Computed values

CuAl₂ (I4/mcm), Sc replacing Al (ScAl) by r2SCAN meta-GGA => magnetic moment of Sc 0 μB, shortest Sc-Cu distance 2.74 Å, shortest Sc-Al distance 2.87 Å